DFT results

orthorhombic ordered Ba0.5Sr0.5O (space group No. 57), m/n superlattice, m = 2, n = 2
functional: PET-OMAD-S (machine-learned potential)
directionally averaged lattice thermal conductivity κL at 300 K: 2.973 W/mK
lattice thermal conductivity (κxx + κyy + κzz)/3 at 300 K with one isotope per element: 2.978 W/mK